Crystal	System	Method	Remark	Result
C/Pd(111)	C at 1.7 at./nm², strongest binding site	rev-vdW-DF2	-	largest atomic displacement in the host lattice 0.10 Å; elastic energy of the host crystal 0.10 eV
transition state for diffusion of C into the Ru/Si-terminated CsCl-type RuSi(110) surface	between the most stable absorbed states of C at depths ≤ 2.15 Å and 2.15–4.3 Å, at 1.4 atoms/nm²	rev-vdW-DF2	-	largest atomic displacement in the host lattice 0.49 Å; elastic energy of the host crystal 1.71 eV
atomic oxygen adsorbed on the Al–Sc-terminated (111) surface of Al3Sc	O at 1.1 at./nm², strongest binding site	rev-vdW-DF2	-	largest atomic displacement in the host lattice 0.12 Å; elastic energy of the host crystal 0.13 eV
H/Cu(110)	H at 1.8 at./nm², strongest binding site	rev-vdW-DF2	-	largest atomic displacement in the host lattice 0.12 Å; elastic energy of the host crystal 0.04 eV
interstitial C in the Ta(110) subsurface	C areal density 1.6 nm⁻², energetically preferred site between 2.15 and 4.3 Å deep	rev-vdW-DF2	-	largest atomic displacement in the host lattice 0.51 Å; elastic energy of the host crystal 1.12 eV
Si-terminated CoSi2(111) with subsurface interstitial O	5 O adatoms per cell (10.1 nm⁻²), the most weakly bound one moved to its preferred site between 2.58 and 5.16 Å deep while the rest remain adsorbed	rev-vdW-DF2	the layer reconstructs the surface, and other reconstructions may be lower; metastable, as a structure with a displaced host atom lies lower	maximal host-lattice displacement u_max produced jointly by all O atoms in the cell 2.29 Å; host-lattice strain energy per cell due to all O atoms 4.95 eV
Al/Ni-terminated NiAl(110) with N in a subsurface interstitial position	most stable subsurface site within 2.15 Å of the surface, 1.4 N per nm²	rev-vdW-DF2	-	largest atomic displacement in the host lattice 0.59 Å; elastic energy of the host crystal 0.92 eV
O/Rh(100)	6 O adatoms per cell (10.4 nm⁻²), the most weakly bound one in its preferred site while the rest remain adsorbed	rev-vdW-DF2	the layer reconstructs the surface, and other reconstructions may be lower	maximal host-lattice displacement u_max produced jointly by all O atoms in the cell 1.41 Å; host-lattice strain energy per cell due to all O atoms 1.71 eV